Calculated properties

formula	symmetry	method	remark	net spin moment [μ_B/atom]
RuSi2O7	I4/m	r²SCAN+rVV10	-	0.00
Hf2TiO5	P21/c	r²SCAN+U	-	0.00
LaMnFeCrN4	I-4	r²SCAN	-	0.25
In2WO5	P21	r²SCAN	-	0.00
Sr6(O2)7	P21/c	r²SCAN	the magnetic order is undecided	0.00
TiFeZn2	F-43m	r²SCAN	-	0.35
RuV2O6	P21/c	r²SCAN+U	the magnetic order is undecided	0.22
Ba2Ag2Te3	R-3m	r²SCAN	-	0.00
trigonal Se	P3121	r²SCAN+rVV10	-	0.00
Cr2CoGa	Pmma	r²SCAN	-	0.01
Cr2SnO5	Cmcm	r²SCAN+U+rVV10	-	0.00
YFeOs	Pnma	r²SCAN	-	0.00
AgBi3	P-3m1	r²SCAN+rVV10	-	0.00
La6VN	P21/m	r²SCAN	-	0.00
Y2HfS5	Pnma	r²SCAN+rVV10	-	0.00
In3B4	P-3m1	GGA-PBEsol	-	0.00
In2SiTe5	P2221	r²SCAN+rVV10	-	0.00
Cs4Li2Cu5GaF24	P2/m	r²SCAN+U	the magnetic order is undecided	0.06
LiBa3Sc2GaAs2O5	I-4m2	r²SCANh	-	0.00
Y2ZrGeSe6	Pnnm	r²SCAN+rVV10	-	0.00
Cs3LiInSn2Bi	P212121	HSEsol	-	0.00
AlSnAsO4	P21/m	r²SCAN+rVV10	-	0.00
Sr2Al2TiO7	P-421m	r²SCAN	-	0.00
NiAuTe	C2/m	r²SCAN	-	0.00
Mn2CoSi3	P3	r²SCAN	-	0.67
Zn2WO5	Cmcm	r²SCAN	-	0.00
CdZn2Be2Te5	I-42d	r²SCAN+rVV10	-	0.00
MnAuNbS4	P3m1	r²SCAN+rVV10	the magnetic order is undecided	0.12
ordered MnHg0.5Cd0.5	Fm-3m	r²SCAN	-	0.00
Ba2BiSbO6	Fm-3m	r²SCAN	-	0.00
AlCrO4F	P63/mmc	r²SCAN+rVV10	-	0.00
Sc3Rh4Zn5	P-3m1	r²SCAN	-	0.00